CGaNSc3 in P-3m1, No. 164 by r2SCAN+D3(BJ) => density of states within about 0.4 eV of the Fermi level 0.536 states/eV per atom
ullmannite-type IrSbSe by GW (G0W0 from r2SCAN) => calculated widest gap near the Fermi level 1.521 eV, calculated gap between filled and empty levels 1.521 eV
rock-salt InAs in Fm-3m by DFT (PBEsol) => lattice constant a 5.648 Å
Mo2PtTi3 in Cmmm, No. 65 by EAM (force field) => volume 16.4 Å³/atom